Task: estimate the r²SCAN+rVV10 result for orthorhombic Ba2Sr4PbSnO2 (space group Cmmm).
Answer: net spin moment 0.00 μ_B/atom

Q: What does DFT (r2SCAN) give for tetragonal SrAg3GaSe4 (space group P42/mmc)?
A: The net spin moment is 0.00 μ_B/atom.

Task: estimate the r²SCAN+rVV10 result for triclinic Hf2Si3Bi2 (space group P-1).
Answer: net spin moment 0.00 μ_B/atom

Task: estimate the DFT (r2SCAN) result for tetragonal NbAs (space group I41md).
Answer: net spin moment 0.00 μ_B/atom

Q: What does r²SCAN+rVV10 give for triclinic IrMoO5 (space group P-1) (remark: the magnetic order is undecided)?
A: The net spin moment is 0.01 μ_B/atom.

Task: estimate the DFT (r2SCAN) result for rhombohedral Ni8Be3AlSi4 (space group R3).
Answer: net spin moment 0.00 μ_B/atom

Q: What does DFT (r2SCAN) give for Ti3P-type Nb3Si (space group P42/n)?
A: The net spin moment is 0.00 μ_B/atom.

Task: estimate the DFT (r2SCAN) result for Ta (space group Im-3m).
Answer: net spin moment 0.00 μ_B/atom

Task: estimate the optB86b-vdW result for monoclinic Ag3RuS8 (space group P2/m).
Answer: net spin moment 0.00 μ_B/atom

Q: What does DFT (r2SCAN) give for monoclinic W3Co2Al (space group P21/m) (remark: the magnetic order is undecided)?
A: The net spin moment is 0.31 μ_B/atom.

Q: What does DFT (r2SCAN) give for orthorhombic BaPtAs2O5 (space group Pnma)?
A: The net spin moment is 0.00 μ_B/atom.

Task: estimate the r²SCAN0 result for Li2BeCl4 (space group Pnma).
Answer: net spin moment 0.00 μ_B/atom